Relaxed structures from a DFT study of a free-standing (101) film of 4 cation layers cut from polar orthorhombic (Pca21) Hf0.5Zr0.5O2; polar axis c, Hf and Zr in alternate planes, with 1 × (OH⁻ added on the positive face and H⁺ added on the negative face) per 37 Å² cell

They can include metastable forms, forms that only their symmetry keeps from distorting, and reference structures, such as a clean host or a free molecule. Many lattices were held, and may come from another functional. Learned potentials proposed many of the starting structures, and made any amorphous part.

A film (2 H, 4 Hf, 17 O and 4 Zr atoms), relaxed in r2SCAN+rVV10:
27
Lattice="5.0387 0 0 0 7.3042 0 0 0 21.7" pbc="T T F"
H 4.065 1.336 6.975
O 1.801 5.945 7.354
O 4.444 1.027 7.801
O 2.054 2.246 8.101
Zr 1.248 4.291 8.325
Hf 1.268 0.319 8.4
O 4.349 3.919 8.492
O 0.518 6.042 9.51
Zr 3.67 2.251 9.637
O 2.772 0.092 9.863
O 2.272 3.998 10.037
O 0.397 1.326 10.118
Hf 3.796 5.502 10.296
O 4.667 3.878 11.107
O 2.769 1.991 11.628
Zr 1.398 0.231 11.655
O 2.356 5.558 11.919
O 4.606 6.614 11.933
Hf 1.35 3.694 12.164
O 0.468 1.89 12.797
O 2.363 0.188 13.533
Hf 3.66 1.748 13.457
Zr 3.749 5.654 13.56
O 0.408 4.716 13.651
O 2.919 3.591 13.767
H 0.454 0.087 14.725
O 4.524 0.087 14.676
